4H-SiC (P63mc) with Pb on 6.25% of the C sites (3.0×10²¹ cm⁻³), periodic array of neutral dopants, site beside 4 Si (hexagonal), at the undoped r2SCAN lattice, site symmetry 3m, no spin-orbit coupling / LAK on r2SCAN geometries (remark: not checked against measurements; the structure may be peculiar to so small a cell; another form is close in energy, and other methods may prefer it; the doped cell is a semimetal) / theoretical mean energy of the lowest Pb p level in the gap (above the valence band edge) 1.36 eV / theoretical bottom of the lowest Pb p level in the gap (above the valence band edge) 0.99 eV / theoretical top of the lowest Pb p level in the gap (above the valence band edge) 1.74 eV / filling of the lowest Pb p level in the gap 100 % / share on Pb of the lowest Pb p level in the gap 34 %